DFT results

formula, space group, system, functional, remark, result
Ni₄La₂SbAs₃, P4̄m2, "Pb on the Sb site (Pb_{Sb}), 1/4 substitution", HSE06, -, density of states within about 0.4 eV of the Fermi level 0.397 states/eV per atom
RuLaBa₂O₆, P1̄, "Se on the O site (Se_{O}) (site 3 of 3), 1/24 substitution", r2SCAN, not the ground state, largest spin moment on one atom 1.810 μB
InAuSr, Pnma, "(100) slab, thickness t = 15.3 Å", r2SCAN+SOC, -, calculated band gap 0.00 eV
Sn₂Ir, Fm3̄m, "Sc on the Ir site (Sc_{Ir}), 1/8 substitution", r2SCAN, -, lattice constant a 6.434 Å; mean distance from the doped site to its 8 nearest neighbours 2.945 Å; change in volume per atom 3.139 %
Zn8S3Se4Te, Pm, "neutral Zn vacancy (site 8 of 8), 32-atom cell, from the pure elements", TM, doubtful: it includes the strain energy of another functional's geometry, formation energy 2.53 eV
Hf₂MnIn₂S₆, C2/m, -, AM05, -, largest spin moment on one atom 4.207 μB
Al₅AgNiRhCo₂, Amm2, -, r2SCAN, -, mean distance from Ag to its 8 nearest neighbours 2.644 Å
Ta2NbWS8, Pmm2, "neutral W-on-Ta antisite (site 2 of 2), 24-atom cell", optB88-vdW, -, density of states within about 0.4 eV of the Fermi level 0.526 states/eV per atom
Zn₆Au₃Ca₂, P6̄2m, -, PBEsol, -, lowest optical phonon at the zone centre (negative if imaginary) 57.69 cm⁻¹
TiSiC₂, Pmc2₁, "(110) slab, thickness t = 11.4 Å", SCAN, -, electron affinity 3.43 eV
Pt₂RuNb, P4/mmm, "neutral antisite Nb on the Ru sublattice (Nb_{Ru}), periodic cell with 32 atoms", HISS, -, density of states within about 0.4 eV of the Fermi level 0.475 states/eV per atom
MoW₇Nb₂Ta₂, P3m1, "neutral missing W atom (v_{W}) (next to 4 Ta and 4 W), periodic cell with 36 atoms", r2SCAN, -, mean outward shift of the defect site's first shell of neighbours -0.036 Å; largest shift of a host atom 0.113 Å
Y3Pt, Pnma, "(100) surface, 3.5 Å film", PBEsol, -, work function 2.74 eV
Ag₈Ir, I4/mmm, "neutral missing Ag atom (v_{Ag}) (next to 10 Ag and 2 Ir), periodic cell with 27 atoms", PBEsol, -, density of states within about 0.4 eV of the Fermi level 0.505 states/eV per atom
Na3LaCl6, R-3, "neutral Na interstitial, 30-atom cell, from the pure elements", r2SCAN, -, formation energy 0.39 eV
SnHf₂S₅Se, Cm, "2D form, 1-layer-thick film", r2SCAN+D3(BJ), -, electron affinity 5.46 eV
CaMgBi, I4/mmm, "(100) surface, 4.5 Å film", LDA, -, ionization potential 3.14 eV
Zn₂Hg₂CdTe₅, R3m, -, r2SCAN, -, electron effective mass 0.04 m_e
Mn₂GeBr₆, C2/m, -, LDA, -, largest spin moment on one atom 4.339 μB
In₂Nb₅, C2/m, "(100) slab, thickness t = 9.9 Å", HISS, -, calculated band gap 0.00 eV
Ag₃Pt₁₃, P6̄m2, "neutral missing Pt atom (v_{Pt}) (next to 2 Ag and 10 Pt), Pt-rich limit, 48-atom supercell", r2SCAN, -, formation energy 1.02 eV
SmLaN₂, P4/mmm, -, r2SCAN+SOC, doubtful: it includes the strain energy of another functional's geometry, energy of mixing from SmN and LaN in the Fm-3m structure -27.86 meV/atom
Au₄Ti, C2/m, "Ge on the Au site (Ge_{Au}), 1/24 substitution", HISS, -, density of states within about 0.4 eV of the Fermi level 0.335 states/eV per atom
In₂NiCa, Cmcm, "(001) slab, thickness t = 11.3 Å", PBEsol, -, density of states within about 0.2 eV of the Fermi level 0.659 states/eV per atom